DFT results

W3GeSi5 (space group Fmm2), (010)-oriented surface, film thickness 13.8 Å
functional: DFT-LDA
workfunction: 4.6 eV

L12 ScAl3 (space group Pm-3m), (111) surface, 14.1 Å film
functional: DFT (PBEsol)
workfunction: 4.4 eV

VSe2, Br substituting for Se in a sheet, 12.5% Br
functional: DFT (PBE)
remark: doubtful
workfunction: 5.0 eV

AgZn2 (space group P63/mmc), (10-10)-oriented surface, film thickness 4.4 Å
functional: DFT (r2SCAN)
remark: doubtful
workfunction: 4.3 eV